DFT results

Cd4STe3 (P3m1)
functional: DFT (PBEsol)
incompressibility: 44 GPa

HfTi2N (Cmmm)
functional: DFT (PBEsol)
incompressibility: 157 GPa

SrLiAs (P6_3/mmc)
functional: DFT (r2SCAN)
incompressibility: 43 GPa

CsAsCl6 (F-43m), in the unit cell of CsVCl6
functional: DFT (PBEsol)
incompressibility: 8 GPa